DFT results

r2SCAN run on Cr4Al(110) (I4/m), 13.6 Å thick film finished: work function φ = 3.9 eV
PBEsol run on cubic barium disilicide, point defect Ti(Ba), substitution level 1/8 finished: cell parameter a = 6.574 Å, mean dopant–neighbour distance over the 8 closest atoms = 3.055 Å, ΔV/V (per-atom volumes) = -3.998 %